{"compound": "Ca13Rh2", "space_group": "P-1", "method": "DFT (r2SCAN)", "mean atomic volume [Å^3/atom]": 38.1}